Computed values

Within r2SCAN, orthorhombic HfGe in Pnma is found to have a mean energy of a set of vacancies of 1.68 eV.

the (111) cubic Pb surface in Fm3̄m was studied in r2SCAN, where its surface energy equals 0.32 J/m². In experiments on Pb (Fm-3m), the mean surface energy is 0.62 J/m² (high temperature, near melting point).

Within r2SCAN, tetragonal SrZn₃Ga in I4mm is found to have a formation energy of -0.33 eV per atom.

Tm2Ti2O7 in Fd-3m was studied in r2SCAN, where its formation energy equals -3.69 eV per atom.

orthorhombic SrCu₂GeSe₄ in Ama2 was studied in r2SCAN, where its density equals 5.24 g/cm³, its energy above competing phases equals 12 meV/atom and its cohesive energy equals 3.76 eV/atom. Experimentally, SrCu2GeSe4 (Ama2) has a density of 5.279 g/cm³ (orthorhombic, single crystal, from X-ray cell).

trigonal Lu₃SeS₂ in P3̄m1 was studied in r2SCAN+rVV10, where its formation energy equals -2.01 eV per atom.

Within r2SCAN, H at an interstitial site in orthorhombic ZnGa in Cmcm is found to have a binding energy of one added H atom of -0.79 eV, a volume that one added H atom takes up of 7.1 Å³ and a change of the cell's net moment with one H atom added of 0.00 μB.

Within r2SCAN, orthorhombic Zr₃CuS in Cmcm is found to have a bulk modulus of 128 GPa.

the (001) tetragonal CaTi₂Rh₃ surface in P4/mmm was studied in r2SCAN, where its work function equals 2.11 eV.

Within r2SCAN, the (110) tetragonal Y₂Ag surface in I4/mmm (remark: on (110), next to Y) is found to have a barrier to splitting gaseous CH4 in r2SCAN of 0.641 eV, a barrier to splitting adsorbed CH4 in r2SCAN of 0.70 eV, a transition-state energy for splitting CH4 in r2SCAN of 0.64 eV and an energy of CH4's fragments side by side in r2SCAN of -0.93 eV.

Within HSE06, Mg2C3 in Pnnm is found to have a computed band gap of 2.42 eV.

Within r2SCAN, tetragonal Ac₅GaTe₄ in I4/m is found to have a shear modulus of 26 GPa and a Young's modulus of 66 GPa.

Within r2SCAN, Zn2SnSiN4 in Pmn21 is found to have a formation energy of -0.51 eV per atom.

the (110) triclinic Au₃(NO₂)₄(NO₃)₁₆As surface in P1̄ was studied in r2SCAN+rVV10, where its surface energy equals 0.18 J/m².

the (100) monoclinic Cu₂CdGeTe₂S₂ surface in C2 was studied in r2SCAN, where its ionization potential equals 4.89 eV.

Within r2SCAN, orthorhombic Zr₅B₆ in Cmmm is found to have a volume of 12.7 Å³ per atom.

Within a fit to the RPA's screening (on r2SCAN's bands), monoclinic Ge₂Se₃ in P2₁/c is found to have an inverse range of the screening of 1.16 Å⁻¹.

Within the study of a defect in DD-RSH-CAM (with r2SCAN+rVV10's lattice and size correction), H at an interstitial site in monoclinic Sn₃O₄ in P2₁/c is found to have a defect's acceptor level by DD-RSH-CAM, above the valence-band top of 2.43 eV, a defect's deepest level by DD-RSH-CAM, from the nearer band edge of 0.48 eV, an interstitial hydrogen's donor level below the conduction-band bottom, by DD-RSH-CAM of 0.48 eV and a formation energy of interstitial H⁺ at the valence-band top, from H2 gas, by DD-RSH-CAM of -0.76 eV.

Within r2SCAN, intrinsic part, bands filled at 300 K, orthorhombic HfNiBi in Pmma is found to have a spin Hall conductivity in r2SCAN of -1 ħ/e S/cm and a spin Hall conductivity in r2SCAN with the spin along its own flow of 119 ħ/e S/cm.

Within r2SCAN+rVV10, tetragonal Lu₃Rh₂Cd in P4/mmm is found to have a formation energy of -0.79 eV per atom.

tetragonal Cs₂Rb₄O in I4/mmm was studied in r2SCAN, where its volume equals 76.2 Å³ per atom.

the (112̄0) rhombohedral Bi₆WO₁₂ surface in R3̄ was studied in band alignment in G0W0 (on r2SCAN's bands), where its ionisation energy by G0W0 equals 5.48 eV, its electron affinity by G0W0 equals 2.03 eV, its barrier for holes from GaAs by G0W0 at the most stable face equals -0.26 eV, its limiting barrier from GaAs by G0W0 equals -0.26 eV and its barrier for electrons from GaAs by G0W0 at the most stable face equals 2.14 eV.

the (011) orthorhombic LaNi₃B surface in Imma (no spin) was studied in r2SCAN, where its surface energy equals 1.40 J/m².

monoclinic CuScSe₂ in C2/m was studied in r2SCAN+rVV10, where its density equals 5.42 g/cm³, its energy above competing phases equals -3 meV/atom and its cohesive energy equals 4.73 eV/atom. Measurements on CuScSe2 (trigonal, P-3) find a density of 5.39 g/cm³ (X-ray).

Within r2SCAN0, Ca7Ag(O2)8 in P1 (remark: the magnetic order is undecided) is found to have a net magnetic moment of 0.04 μB per atom.

Within HSE06+D3, monoclinic LiAlTeSe in Cc is found to have a computed least direct gap of 3.17 eV, a computed band gap with spin-orbit coupling of 3.02 eV, a density of 4.03 g/cm³ and an energy above competing phases of 8 meV/atom.

the (110) cubic Ti₂NbPd surface in Fm3̄m was studied in r2SCAN, where its surface energy equals 2.02 J/m².

Within r2SCAN, a neutral Ir vacancy in La6Ir3Ag in P21/m (Ir-rich) is found to have a formation energy of 2.06 eV.

Within r2SCAN+rVV10, In4SnSe8 in I-4 is found to have a bulk modulus of 30 GPa.

the (100) monoclinic LaVO₄ surface was studied in r2SCAN, where its surface energy equals 0.57 J/m².

Within r2SCAN, the (101̄) triclinic Ni₈GeSi₇ surface in P1̄ (no spin) is found to have a surface energy of 1.84 J/m².

β-As₂Te₃ in R3̄m was studied in r2SCAN+rVV10, where its computed band gap equals 0.30 eV. In experiments on As2Te3 (amorphous), the optical gap is 0.83 eV (298 K, from (αħω)^1/2 extrapolation).